Calculated properties

1. HInS2 (space group R3m): DFT (PBEsol) me* 0.20 mₑ
2. Ba4Cd2BiAsSb2 (space group Pm): r2SCAN meta-GGA me* 0.42 mₑ
3. CaSn5Te6 (space group C2/m): HSE06 hybrid DFT me* 0.14 mₑ
4. ScAgSeTe (space group R-3m): DFT (PBEsol) (remark: doubtful) me* 0.73 mₑ
5. BaPbHfZrO6 (space group Cm): r2SCAN meta-GGA me* 0.46 mₑ
6. Cs3RbNi2O4 (space group Amm2): r2SCAN meta-GGA me* 4.78 mₑ
7. CuZnHgBTe4 (space group I-4): DFT (PBEsol) me* 0.06 mₑ
8. Cd2MgBeS2Se2 (space group Pm): WC me* 0.17 mₑ
9. Ag2MgI4 (space group P-42m): TM me* 0.26 mₑ
10. SnSi9 (space group I-4): TASK (remark: doubtful) me* 0.26 mₑ
11. aluminum niobate (AlNbO4) (space group F-43m): r2SCAN meta-GGA me* 2.39 mₑ
12. Li2MgGeSe2S2 (space group C2): r2SCAN meta-GGA (remark: doubtful) me* 0.76 mₑ
13. Sn2As2Te5 (space group P-3m1): mTASK (remark: doubtful: the gap is so narrow that the bands may be inverted) me* 0.05 mₑ
14. Mg2Si2P3Sb (space group C2): DFT (PBEsol) me* 0.30 mₑ
15. Os4Si3Ge (space group R3): r2SCAN meta-GGA me* 1.54 mₑ
16. CdGa2O4 (space group P-42m): r2SCAN+D4 me* 0.27 mₑ
17. CuAl3N2S2 (space group P-4m2): r2SCAN meta-GGA me* 0.35 mₑ
18. Mg2SnGeP4 (space group I-4): DFT (PBEsol) (remark: doubtful) me* 0.16 mₑ
19. NbRuBi (space group F-43m): OFR2 me* 0.32 mₑ
20. Pb5CdS6 (space group C2/m): DFT (PBEsol) (remark: doubtful) me* 0.20 mₑ
21. CaTaNO2 (space group I4/mcm): r2SCAN meta-GGA me* 0.37 mₑ
22. Y6ZnGeN8 (space group P-42m): DFT (PBEsol) me* 0.27 mₑ
23. Cs2ZnI3Cl (space group Immm): DFT (PBEsol) me* 0.46 mₑ
24. Cs2SnCl4Br2 (space group C2/m): DFT-LDA me* 0.59 mₑ
25. In2AlGaS4 (space group Cm): OFR2 me* 0.28 mₑ
26. MgZrIrTl (space group F-43m): DFT (PBEsol) me* 1.07 mₑ
27. AgCdAlTe3 (space group Cm): r2SCAN+rVV10 me* 0.13 mₑ
28. BaGa2H6 (space group R3m): r2SCAN+D3(BJ) (remark: doubtful) me* 1.43 mₑ
29. Li4BaP2 (space group R-3m): r2SCAN meta-GGA me* 0.46 mₑ
30. CdZn2Se2S (space group Cc): r2SCAN meta-GGA me* 0.13 mₑ
31. LiNbIrTl (space group F-43m): BLYP me* 0.32 mₑ
32. B7N2P4As (space group R3m): DFT (PBEsol) (remark: doubtful) me* 0.34 mₑ